According to PBEsol, the (100) surface plane of beta-WP2 (6.3 Å thin film) has a density of electronic states g(E) within roughly 0.2 eV on either side of the Fermi level of 0.654 states/eV per atom.